SrAgGe (strontium silver germanide) in P63/mmc was studied in r2SCAN, where its maximum atomic magnetic moment μ_max equals 0.13 μB, its magnetisation μ0M equals 0.07 T, its abs(P(EF)) equals 54 % and its magnetic energy difference ΔE = E_other − EFM (lowest-energy other order) equals 13 meV per magnetic atom. KMnCrF6 (potassium manganese chromium fluoride) in F-43m was studied in PBE, where its ρ equals 3.25 g cm⁻³ and its crystal binding energy relative to isolated atoms equals 4.39 eV/atom. In experiments on KMnCrF6 (tetragonal), the density is 3.43 g/cm³ (pycnometry). CaEu2H6 (calcium europium hydride) in P-6 was studied in r2SCAN+rVV10, where its calculated lowest direct bandgap equals 0.50 eV. Within r2SCAN, LiBe2BO4 in I-42m is found to have a ρ of 2.99 g cm⁻³ and a crystal binding energy relative to isolated atoms of 6.08 eV/atom. BaSr4O5 (barium strontium oxide) in I4/mmm was studied in r2SCAN, where its ρ equals 5.22 g cm⁻³, its E_compound − E_competing phases equals 26 meV atom⁻¹ and its crystal binding energy relative to isolated atoms equals 5.25 eV/atom. RaCa5Bi4 intermetallic in P-3m1 was studied in r2SCAN+rVV10, where its volume per atom equals 38 Å³/atom. Within r2SCAN, Na3Y3C2Cl4 in P-3m1 is found to have an enthalpy of formation of -1.6 eV/atom. PtSeS in Pc was studied in r2SCAN+rVV10, where its ρ equals 8.09 g cm⁻³, its E_compound − E_competing phases equals 104 meV atom⁻¹ and its crystal binding energy relative to isolated atoms equals 4.31 eV/atom. Within r2SCAN, TiMoB4 (titanium molybdenum boride) in P6/mmm is found to have a G of 223 GPa and an E of 532 GPa. Within r2SCAN+rVV10, CsRbSc2Br6 (cesium rubidium scandium bromide) in P-6m2 is found to have a calculated band gap of 0.0 eV. NaMnCr2O6 in C2/c was studied in PBE, where its ρ equals 3.78 g cm⁻³, its E_compound − E_competing phases equals 83 meV atom⁻¹, its crystal binding energy relative to isolated atoms equals 5.01 eV/atom and its D(EF) equals 0.22 per eV per atom. Within a learned potential, on a structure that the potential relaxed and DFT didn't, NiFeAsO5 in C2/c is found to have a volume of the MLFF-optimized structure without DFT optimization of 11.52 Å³/atom, a formation energy from a machine-learning potential on its own relaxed structure without DFT relaxation of -1.531 eV/atom and a machine-learned force field energy above the hull of competing phases (MLFF-optimised geometry, not optimised by DFT) of 26 meV atom⁻¹. Within r2SCAN, CePdP in P63/mmc is found to have a maximum atomic magnetic moment μ_max of 0.99 μB, a magnetisation μ0M of 0.00 T, an abs(P(EF)) of 0.0 % and a magnetic energy difference ΔE = E_other − EFM (lowest-energy other order) of -2 meV per magnetic atom. Within r2SCAN+U, Co2V4O13 (cobalt vanadium oxide) in C2/m is found to have a ρ of 4.21 g cm⁻³ and an E_compound − E_competing phases of 49 meV atom⁻¹. Mg2MnO3 (magnesium manganese oxide) in P-3m1 was studied in r2SCAN+U, where its volume per atom equals 10 Å³/atom. Within optB86b-vdW, PbBi4Te4S3 in P-3m1 is found to have an enthalpy of formation of -0.4 eV/atom. Within r2SCAN, MnCoB (manganese cobalt boride) in Pbam is found to have an enthalpy of formation of -0.4 eV/atom. Within spin-polarised G0W0 from HSE06 (with PBE+U's spin-orbit coupling added), chromium antimonate in I41md (start: HSE06) is found to have an Eg (HSE06+G0W0+SOC) of 3.30 eV, a conduction-band-edge exchange splitting ΔEex (G₀W₀/HSE06 + SOC) of 0.00 eV and a HSE06+G0W0+SOC energy of the lowest empty d level relative to the conduction band minimum of 1.39 eV. Within r2SCAN, tetragonal sodium niobate in P4/mbm is found to have a calculated band gap of 2.1 eV. Experiment gives NaNbO3 (Pbcm) a band gap of 3.4 eV (approximate typical value). Sr3NiPtO6 (strontium nickel platinum oxide) in R-3c was studied in r2SCAN+U, where its ρ equals 6.84 g cm⁻³ and its E_compound − E_competing phases equals -10 meV atom⁻¹. Within r2SCAN, Cs2HgSn intermetallic in P3121 is found to have a net magnetic moment μ of 0.0 μB per atom. silver telluride in Cmcm was studied in PBE, where its ρ equals 6.74 g cm⁻³ and its crystal binding energy relative to isolated atoms equals 2.52 eV/atom. As measured, Ag2Te (P21/c) has a cohesive energy of 2.82 eV per atom (heats of formation). As measured, Ag2Te (α, monoclinic, P21/c) has a density of 8.41 g/cm³. Rb2Lu3AuO6 in R-3m was studied in HSE06, where its net magnetic moment μ equals 0.0 μB per atom. Within r2SCAN, Rb4CuO4 (rubidium copper oxide) in Cm is found to have a calculated band gap of 0.7 eV. Within Slack's formula on r2SCAN+rVV10's elastic constants, Cs2C7N10 in P1 is found to have a Slack-model lattice thermal conductivity κL at room temperature of 0.2 W/m·K. Ni2CuAl5 intermetallic in R3m was studied in r2SCAN, where its E_compound − E_competing phases equals 26 meV atom⁻¹. Ca2NiCoN2 (calcium nickel cobalt nitride) in P42/mnm was studied in r2SCAN, where its maximum atomic magnetic moment μ_max equals 1.20 μB, its magnetisation μ0M equals 0.13 T, its abs(P(EF)) equals 99 % and its magnetic energy difference ΔE = E_other − EFM (lowest-energy other order) equals 18 meV per magnetic atom. Within PBE, strontium cerate in Pnma is found to have a net magnetic moment μ of 0.0 μB per atom. Within r2SCAN+U+rVV10, rhenium nitride tetrachloride in I4 is found to have a ρ of 4.20 g cm⁻³. Rb3Cu2Cl7 (rubidium copper chloride) in Ccce was studied in HSE06, where its calculated band gap equals 2.7 eV. NiPtO2 (nickel platinum oxide) in R-3m was studied in r2SCAN, where its net magnetic moment μ equals 0.3 μB per atom. Within HSE06 under pressure (with r2SCAN+rVV10's cells and pressures), Ba4NI4Cl in I222 is found to have a dE_g/d ln V of the lowest direct gap (HSE06) of 3.66 eV.